First-principles data

crystal	space group	system	theory	result
1T-palladium ditelluride	-	-2% uniaxial strain along [11-20]	DFT-PBEsol	density of states N(E) averaged over approximately EF ± 0.2 eV 0.487 states/eV per atom; mean magnitude of the group velocity on the Fermi surface 6.744 10⁵ m/s; energy relative to the unstrained structure 2.327 meV per atom; axial stress under uniaxial loading (tensile positive) -1.534 GPa
Ni10PtFe	C2/m	-1.6% uniaxial strain along [010]	SevenNet-0 (machine-learned potential)	minimum optical phonon frequency ω_min at the Γ point (imaginary modes negative) 89.07 cm^-1